Simulation summary

Formula	Symmetry	System	Method	Result
TiGe2O6	P-31m	-	LDA	atomic volume 9.5 Å³ per atom
orthorhombic InScY2N4	Cmmm, orthorhombic	at 4 GPa	DD-RSH-CAM	computed energy gap 2.06 eV